Computed values

Q: What does TASK give for a regular Si-Si bond near the SiO2/strained-Si0.75Ge0.25(001) interface (lattice-matched in plane to Si) (1.5 Å into Si0.75Ge0.25 from interface no. 1, site having 1 O and 3 Si atoms as bonding partners) (remark: one site in one model; shallow levels aren't counted)?
A: The stable charge from the valence band maximum to the conduction band minimum of Si0.75Ge0.25 is 0.00 e.